{"compound": "Si-terminated HfSi(210) (axes b < c < a) step H₂* + Br* → HBr* + H*", "method": "optB88-vdW//rev-vdW-DF2", "remark": "the same calculation in rev-vdW-DF2 missed its lab check; probably too high; no saddle, and the path may rise further", "barrier along the proposed path, relative to the separately adsorbed reactants [eV]": 2.08}
{"compound": "reaction Ir(acac)(CO)2* + O* → Ir(CH3C(O)CHC(CH2)O)(CO)2* + OH* on Ir(100)", "system": "acac: acetylacetonate", "method": "RPBE//rev-vdW-DF2", "remark": "no saddle was found on the path", "barrier along the proposed path, relative to the separately adsorbed reactants [eV]": 0.85}
{"compound": "surface reaction MoNBr₂(ads) + H(ads) → MoNBr(ads) + HBr(ads) on Mo/N-terminated β-Mo₂N(001)", "method": "rev-vdW-DF2", "remark": "this method missed its lab check; no saddle, and the path may rise further", "barrier along the proposed path, relative to the separately adsorbed reactants [eV]": 2.44}